HfGe2 in C2/c, Sb substituting for Ge (8-fold site), 1 in 20 | DFT-r2SCAN | ΔE_sub: 0.8 eV
tetragonal Sr₂FeO₃F in I4mm, neutral O-site vacancy (V_O) (next to 1 Fe), 28-atom host supercell | HSEsol (remark: doubtful) | calculated largest eigenvalue gap in the neighborhood of the Fermi level: 1.253 eV
hexagonal WMo₂VS₈ in P6̄m2, neutral interstitial O atom (Oᵢ), 36-atom host supercell | r²SCAN+D3(BJ) | maximum host-atom displacement: 0.804 Å
tetragonal Rh₂PtAl in I4̄m2, Ge substitutional on Al (Ge_Al), 1 in every 8 substituted | HSE03 | average DOS within approximately ±0.4 eV of the Fermi level: 0.819 states/eV per atom